Simulation summary

Q: What does dielectric-dependent PBE0 give for amorphous Y0.8Sr0.2O1.2N0.13 on SiGe3 (remark: a learned potential made the glass; this method failed its lab check)?
A: The theoretical insulator gap is 4.175 eV.

Task: estimate the dielectric-dependent PBE0 result for amorphous B<sub>0.8</sub>Al<sub>0.2</sub>O<sub>1.5</sub> on a Si substrate (remark: a learned potential made the glass; this method failed its lab check).
Answer: theoretical insulator gap 9.316 eV